DFT results

[r²SCAN+rVV10] AgAu2Ni2Sn (Imm2, orthorhombic) (remark: doubtful: the cell and its end members may not have kept one structure): mixing enthalpy with respect to F-43m AgNi4Sn and F-43m AgAu4Sn = 39.34 meV/atom
[r²SCAN+rVV10] AgAuNi3Sn (R3m, rhombohedral) (remark: doubtful: the cell and its end members may not have kept one structure): mixing enthalpy with respect to F-43m AgNi4Sn and F-43m AgAu4Sn = 45.52 meV/atom